Computed values

Crystal  Method  Remark  Surface-diffusion hop rate per path, lowest-barrier direction, 400 °C [s⁻¹]
Co/Al(111) (single adatom, 1.5% biaxial tensile strain)  transition-state theory on r²SCAN+rVV10  not checked against measurements; the adatom is metastable, as it's lower once it enters or rearranges the surface; functionals disagree on its spin; the prefactor is assumed, and may be tenfold off; only a scale, as the barrier is under 3 kT  1e+12